DFT results

Task: estimate the DFT (PBEsol) result for MgScNi4 (F-43m).
Answer: min. optical phonon freq. at Γ (imag. as negative) 132.1 cm^-1, λe-ph 0.153 and electronic mean free path ℓ at 300 K 9.360 nm

Task: estimate the DFT (PBEsol) result for cubic NaBaYWO6 (F-43m).
Answer: min. optical phonon freq. at Γ (imag. as negative) -104.1 cm^-1

Q: What does HSE06 hybrid DFT give for tetragonal EuNiZnAl2 (I4mm)?
A: The min. optical phonon freq. at Γ (imag. as negative) is 101.8 cm^-1.

Q: What does DFT (PBEsol) give for Ti3TaIn2 (P4/mmm)?
A: The min. optical phonon freq. at Γ (imag. as negative) is 95.32 cm^-1, the ρab (phonon-limited, 300 K) is 24.30 micro-ohm cm, the c-axis resistivity due to electron-phonon scattering at 300 K is 186.2 micro-ohm cm, the λe-ph is 0.262 and the electronic mean free path ℓ at 300 K is 5.858 nm.

Q: What does HSE06 hybrid DFT give for orthorhombic FeB4 (Immm)?
A: The min. optical phonon freq. at Γ (imag. as negative) is 441.7 cm^-1.

Task: estimate the DFT (PBEsol) result for cubic MgYAuGa (F-43m) (+2% uniaxial strain along [110], other dimensions held).
Answer: min. optical phonon freq. at Γ (imag. as negative) 79.35 cm^-1

Task: estimate the PET-OMat-S (machine-learned potential) result for tetragonal HfNbZn6 (P4/mmm).
Answer: min. optical phonon freq. at Γ (imag. as negative) 92.20 cm^-1

Task: estimate the N12 result for cubic Rb2LiScF6 (Fm-3m) (on the lattice of Rb2LiGaF6).
Answer: min. optical phonon freq. at Γ (imag. as negative) 105.1 cm^-1, ⟨ε∞⟩ 2.280, n∞ (orientational average) 1.510 and ne − no 0.000